First-principles data

orthorhombic nickel arsenate (Cmce) | r2SCAN+DMFT at 600 K with no U on the anions, paramagnetic, at long wavelengths | long-wavelength index of refraction from dynamical mean-field theory: 1.97
FeO (C2/c) | PBEsol+DMFT at 600 K with no U on the anions, paramagnetic, at long wavelengths | long-wavelength index of refraction from dynamical mean-field theory: 2.081; vs expt.: FeO (cubic, Fm-3m): refractive index = 2.32 (at 589 nm, 298 K)
tetragonal CrTiSbO<sub>6</sub> (P4<sub>2</sub>nm) | r2SCAN+DMFT at 600 K with no U on the anions, paramagnetic, at long wavelengths | long-wavelength index of refraction from dynamical mean-field theory: 2.357
Ni2InSbO6 (R3) | r2SCAN+DMFT at 600 K with no U on the anions, paramagnetic, at long wavelengths | long-wavelength index of refraction from dynamical mean-field theory: 2.133
RbFeTi3O8 (Cm), double counting: following, bands: pbesol, kelvin: 600, wavelength: 633 | PBEsol+DMFT at 600 K with no U on the anions, paramagnetic, at long wavelengths | long-wavelength index of refraction from dynamical mean-field theory: 2.476
olivine magnesium manganese silicate | PBEsol+DMFT at 600 K with no U on the anions, paramagnetic, at long wavelengths | long-wavelength index of refraction from dynamical mean-field theory: 1.75
orthorhombic BaCo(PO<sub>4</sub>)F (P2<sub>1</sub>2<sub>1</sub>2<sub>1</sub>) | PBEsol+DMFT at 600 K with no U on the anions, paramagnetic, at long wavelengths | long-wavelength index of refraction from dynamical mean-field theory: 1.77
NiB4O7 (Cmcm) | r2SCAN+DMFT at 600 K with no U on the anions, paramagnetic, at long wavelengths | long-wavelength index of refraction from dynamical mean-field theory: 1.75
monoclinic iron(III) niobate (C2/m) | PBEsol+DMFT at 600 K with no U on the anions, paramagnetic, at long wavelengths | long-wavelength index of refraction from dynamical mean-field theory: 2.198
grattarolaite (Fe<sub>3</sub>O<sub>3</sub>(PO<sub>4</sub>)) | PBEsol+DMFT at 600 K with no U on the anions, paramagnetic, at long wavelengths | long-wavelength index of refraction from dynamical mean-field theory: 1.774
O3-nickel dioxide, double counting: following, bands: r2scan, kelvin: 600, wavelength: 633 | r2SCAN+DMFT at 600 K with no U on the anions, paramagnetic, at long wavelengths | long-wavelength index of refraction from dynamical mean-field theory: 3.49
monoclinic CaFe<sub>3</sub>Si<sub>4</sub>O<sub>12</sub> (C2) | PBEsol+DMFT at 600 K with no U on the anions, paramagnetic, at long wavelengths | long-wavelength index of refraction from dynamical mean-field theory: 1.79
MgMnSe2 (R-3m) | r2SCAN+DMFT at 600 K with no U on the anions, paramagnetic, at long wavelengths | long-wavelength index of refraction from dynamical mean-field theory: 2.44
Ba3Fe2WO9 (P63mc) | PBEsol+DMFT at 600 K with no U on the anions, paramagnetic, at long wavelengths | long-wavelength index of refraction from dynamical mean-field theory: 2.256
rhombohedral Sc<sub>3</sub>CrO<sub>6</sub> (R-3) | r2SCAN+DMFT at 600 K with no U on the anions, paramagnetic, at long wavelengths | long-wavelength index of refraction from dynamical mean-field theory: 2.11
Sr2NiMoO6 (I4/m) | r2SCAN+DMFT at 600 K with no U on the anions, paramagnetic, at long wavelengths | long-wavelength index of refraction from dynamical mean-field theory: 2.349
Ca2CoReO6 (P21/c) | PBEsol+DMFT at 600 K with no U on the anions, paramagnetic, at long wavelengths | long-wavelength index of refraction from dynamical mean-field theory: 2.739
Sr3Fe3TaSi2O14 (P321) | PBEsol+DMFT at 600 K with no U on the anions, paramagnetic, at long wavelengths | long-wavelength index of refraction from dynamical mean-field theory: 1.871
SrV2O5 (Pmmn) | r2SCAN+DMFT at 600 K with no U on the anions, paramagnetic, at long wavelengths | long-wavelength index of refraction from dynamical mean-field theory: 2.25
NiSb2O4 (P42/mbc) | r2SCAN+DMFT at 600 K with no U on the anions, paramagnetic, at long wavelengths | long-wavelength index of refraction from dynamical mean-field theory: 2.203